Calculations on vanadyl phosphate (VPO₅) [P4/nmm, no. 129] with r2SCAN+D3(BJ) yield a ΔHf of -2.5 eV/atom. Experiment gives VPO5 (phase not stated) a formation enthalpy of -2.4556 eV/atom (298 K).

Calculations on Hf₅Zn₄Al [P4/mmm, no. 123] with r²SCAN yield a ΔHf of -0.2 eV/atom.

With GGA-PBEsol, we obtain for rhombohedral barium titanate a ΔHf of -3.2 eV/atom. In experiments on BaTiO3 (P4mm), the formation enthalpy is -1659.8 kJ/mol (298 K).

With PET-OMat-S (machine-learned potential), we obtain for RuNiPd₄ [Amm2, no. 38] a ΔHf of 0.1 eV/atom.